Simulation summary

At the transition-state theory on optB88-vdW//r²SCAN+rVV10 level, the reaction OH* + MeSH → SMe* + H2O (MeSH = methanethiol) on amorphous SiO2 with 4.1 OH per 100 Å² of surface (1.45 nm² cell, gas at 10 Pa) (remark: r2SCAN+rVV10 missed its lab check on sticking probabilities; one patch of a glass that a learned potential made; the adsorbed and transition states count from slightly different forms of the surface; the reference surface relaxed to a lower form; the slab has a lower form) shows a Arrhenius activation energy of the reaction from the adsorbed state (250 °C) of 1.76 eV and a log10 of the rate constant of the reaction from the adsorbed state in s⁻¹ (250 °C) of -6.1.